Simulation summary

r2SCAN gives a neutral O vacancy (site 3 of 8) in Mg3Al2GeO8 in Cm (28-atom cell) an average outward displacement of the defect's nearest neighbors of -0.083 Å and a largest displacement of a host atom of 0.447 Å.
r2SCAN+D3(BJ) gives neutral Ga on the In site (site 4 of 5) in trigonal indium gallium selenide (In5GaSe6) in P3m1, no. 156 (36 atoms/cell) an average outward displacement of the defect's nearest neighbors of -0.153 Å and a largest displacement of a host atom of 0.179 Å.
r2SCAN gives a neutral Pd vacancy (site 2 of 3) in orthorhombic Pd-Au-Ag compound Pd5Au2Ag in Pbam, no. 55 (32 atoms/cell) an average outward displacement of the defect's nearest neighbors of -0.032 Å and a largest displacement of a host atom of 0.085 Å.
r2SCAN gives a neutral Ni vacancy (site 1 of 4) in TaFe2Ni9 in P4/mmm (48-atom cell) an average outward displacement of the defect's nearest neighbors of -0.026 Å and a largest displacement of a host atom of 0.091 Å.
r2SCAN gives a neutral Nb-on-Pd antisite (site 5 of 5) in NbPd14Al in P4/mmm (32-atom cell) an average outward displacement of the defect's nearest neighbors of -0.015 Å and a largest displacement of a host atom of 0.209 Å.
r2SCAN+rVV10 predicts that a neutral Mo-on-Te antisite in Mo2SSe2Te in R3m (24-atom cell) has an average outward displacement of the defect's nearest neighbors of -0.091 Å and a largest displacement of a host atom of 0.096 Å.
PBEsol gives a neutral Co vacancy (next to 2 Co, 4 Fe, 4 Mn and 2 Ni) in monoclinic Mn-Fe-Co-Ni compound Mn2Fe3Co2Ni3 in Pm, no. 6 (30 atoms/cell) (remark: doubtful) an average outward displacement of the defect's nearest neighbors of -0.005 Å and a largest displacement of a host atom of 0.080 Å.
r2SCAN gives a neutral As vacancy in orthorhombic Rb2GeAs2 in Ibam, no. 72 (30 atoms/cell) an average outward displacement of the defect's nearest neighbors of -0.085 Å and a largest displacement of a host atom of 0.303 Å.
r2SCAN gives a neutral As vacancy (4-fold site) in trigonal calcium copper manganese arsenide (Ca3Cu2Mn2As4) in P-3m1, no. 164 (33 atoms/cell) an average outward displacement of the defect's nearest neighbors of -0.150 Å and a largest displacement of a host atom of 0.273 Å.
r2SCAN predicts that a neutral N vacancy (next to 3 Ge) in tetragonal ZrGe5N8 in I-4, no. 82 (28 atoms/cell) has an average outward displacement of the defect's nearest neighbors of -0.026 Å and a largest displacement of a host atom of 0.163 Å.
r2SCAN predicts that a neutral Nb-on-Sc antisite in ScNb2Rh9 in P4/mmm (48-atom cell) has an average outward displacement of the defect's nearest neighbors of -0.033 Å and a largest displacement of a host atom of 0.036 Å.
r2SCAN gives neutral Ir on the Pt site (site 2 of 2) in tetragonal La-Ir-Pt compound La8IrPt5 in I-4, no. 82 (28 atoms/cell) an average outward displacement of the defect's nearest neighbors of -0.076 Å and a largest displacement of a host atom of 0.096 Å.
r2SCAN predicts that a neutral Ge-on-Sn antisite in SnGe11 in R3 (48-atom cell) has an average outward displacement of the defect's nearest neighbors of -0.131 Å and a largest displacement of a host atom of 0.134 Å.
r2SCAN gives a neutral P vacancy (next to 1 Ga and 3 In) in orthorhombic ordered In0.75Ga0.25P0.75As0.25 in Amm2, no. 38 (32 atoms/cell) an average outward displacement of the defect's nearest neighbors of -0.143 Å and a largest displacement of a host atom of 0.636 Å.
r2SCAN gives a neutral N vacancy in TiV2N in P4/nmm (32-atom cell) an average outward displacement of the defect's nearest neighbors of 0.031 Å and a largest displacement of a host atom of 0.126 Å.
r2SCAN gives neutral In on the Al site (site 5 of 5) in trigonal In3Al5N7P in P3m1, no. 156 (48 atoms/cell) an average outward displacement of the defect's nearest neighbors of 0.161 Å and a largest displacement of a host atom of 0.375 Å.
r2SCAN predicts that a neutral Ti vacancy in Ti2W2N3 in I4/mmm (35-atom cell) has an average outward displacement of the defect's nearest neighbors of 0.032 Å and a largest displacement of a host atom of 0.060 Å.
r2SCAN predicts that a neutral Au vacancy (next to 3 In and 6 Mg) in hexagonal Mg-Au-In compound MgAuIn in P-62m, no. 189 (27 atoms/cell) has an average outward displacement of the defect's nearest neighbors of -0.006 Å and a largest displacement of a host atom of 0.299 Å.
r2SCAN+D3(BJ) gives a neutral Hf vacancy in Hf2Sn3S10 in P-3m1 (45-atom cell) an average outward displacement of the defect's nearest neighbors of -0.227 Å and a largest displacement of a host atom of 0.915 Å.
PBEsol predicts that a neutral Ba vacancy (16-fold site) in Ba3Au2In7 in C2/m (36-atom cell) has an average outward displacement of the defect's nearest neighbors of -0.039 Å and a largest displacement of a host atom of 0.201 Å.
HSE06 predicts that a neutral Al vacancy in monoclinic AlB6N7 in C2, no. 5 (56 atoms/cell) has an average outward displacement of the defect's nearest neighbors of -0.002 Å and a largest displacement of a host atom of 0.057 Å.
r2SCAN predicts that neutral Ag on the Au site in trigonal Au-Ag-Al compound Au3Ag7Al in P3, no. 143 (33 atoms/cell) has an average outward displacement of the defect's nearest neighbors of 0.004 Å and a largest displacement of a host atom of 0.051 Å.
r2SCAN gives a neutral Al vacancy (4-fold site) in LaGaAl3 in I4mm (45-atom cell) an average outward displacement of the defect's nearest neighbors of -0.282 Å and a largest displacement of a host atom of 0.411 Å.
r2SCAN gives neutral Mo on the Nb site in rhombohedral Nb-W-Mo compound Nb2W3Mo2 in R-3m, no. 166 (28 atoms/cell) an average outward displacement of the defect's nearest neighbors of -0.012 Å and a largest displacement of a host atom of 0.022 Å.
r2SCAN predicts that a neutral N vacancy in cubic titanium gold nitride (Ti3AuN) in Pm-3m, no. 221 (35 atoms/cell) has an average outward displacement of the defect's nearest neighbors of -0.026 Å and a largest displacement of a host atom of 0.032 Å.
r2SCAN+D3(BJ) gives neutral Se on the S site (site 3 of 7) in monoclinic ordered Hf0.75Ti0.25S1.75Se0.25 in Cm, no. 8 (36 atoms/cell) an average outward displacement of the defect's nearest neighbors of 0.028 Å and a largest displacement of a host atom of 0.041 Å.
r2SCAN gives a neutral H vacancy in SrZnBiH in P3m1 (36-atom cell) an average outward displacement of the defect's nearest neighbors of -0.210 Å and a largest displacement of a host atom of 0.210 Å.
PBEsol gives a neutral In vacancy (site 3 of 5) in In5SnSb3Te in P1 (30-atom cell) an average outward displacement of the defect's nearest neighbors of -0.582 Å and a largest displacement of a host atom of 0.791 Å.
r2SCAN gives a neutral Ca-on-Sr antisite (14-fold site) in Sr4CaAl9 in R-3m (28-atom cell) an average outward displacement of the defect's nearest neighbors of -0.037 Å and a largest displacement of a host atom of 0.138 Å.
r2SCAN gives a neutral Ge vacancy (5-fold site) in tetragonal barium platinum nickel germanide (Ba2Pt4NiGe3) in P-4m2, no. 115 (30 atoms/cell) an average outward displacement of the defect's nearest neighbors of 0.384 Å and a largest displacement of a host atom of 0.580 Å.
r2SCAN predicts that a neutral C vacancy (next to 1 Ta and 5 Ti) in tetragonal tantalum titanium carbide (TaTi4C5) in I4/m, no. 87 (30 atoms/cell) has an average outward displacement of the defect's nearest neighbors of 0.103 Å and a largest displacement of a host atom of 0.119 Å.
PBEsol predicts that a neutral K vacancy in orthorhombic germylpotassium (KGeH3) in Pmn2_1, no. 31 (40 atoms/cell) has an average outward displacement of the defect's nearest neighbors of 0.099 Å and a largest displacement of a host atom of 0.336 Å.